DFT results

We ran HSE06 on a pair made of F replacing O and Lu replacing Hf in m-hafnium oxide (charge -1, spin 1/2, on the O site with 3 Hf at a mean 2.08 Å, about C1 symmetry, nucleus: Hf with 6 O at 2.07 to 2.28 Å and 1 F at 2.16 Å, with the most spin) and found that its net spin on the atom (in its Voronoi cell) is 0.284 electrons, its net s spin on the atom (in its PAW sphere) is 0.002 electrons, its net p spin on the atom (in its PAW sphere) is 0.003 electrons and its net d spin on the atom (in its PAW sphere) is 0.248 electrons.
When vanadium replacing Si in 3C-silicon carbide in No. 216 (3C polytype, charge 0, spin 1/2, about D2d symmetry, nucleus: C with 4 Si at 1.89 Å, 3.61 Å from the atom with the most spin, mean of 8 alike) is calculated with r2SCAN on HSE06 geometries, the net spin on the atom (in its Voronoi cell) is 0.000 electrons.